DFT results

Compound; Space group; Method; Remark; Density of states within about 0.2 eV of the Fermi level [states/eV per atom]
tetragonal Ta4Ru5Zn; No. 123; vdW-DF3-opt1; doubtful; 0.853